Computed values

Ba2In2Sn7 [C2/m] | DFT-r2SCAN | quadrupole coupling size (In): 197 MHz | highest NQR line (In): 32.4 MHz
SrNpHfO6 [P-31c] | r2SCAN+U | quadrupole coupling size (Hf): 1110 MHz | highest NQR line (Hf): 238 MHz | field gradient Vzz (O): 2.39 ×10²¹ V/m² | field gradient's asymmetry (O): 0.42 | quadrupole coupling size (O): 1.48 MHz | highest NQR line (O): 0.430 MHz